Simulation summary

At the r2SCAN+D3(BJ) level, Y2CBr2 (R-3m) shows a volume of 23.6 Å³ per atom.
At the TM level, LiIn2SbTe2 (I-4m2) (biaxially strained by +1.5% in the (110) plane, cell otherwise fixed) shows an energy relative to the unstrained cell of 2.451 meV/atom and a mean in-plane stress, positive in tension of 0.950 GPa.